Task: estimate the DD-PBE0 on HSE06 geometries result for a Mg dopant on a B site in BN [F-43m, #216] (charge 0, spin 1/2, about C3v symmetry, nucleus: B with 4 N at 1.50 to 1.59 Å, 3.23 Å from the atom with the most spin, mean of 6 alike) (remark: the sign means little, as η is near 1).
Answer: quadrupole coupling eQVzz/h of ¹¹B -0.58 MHz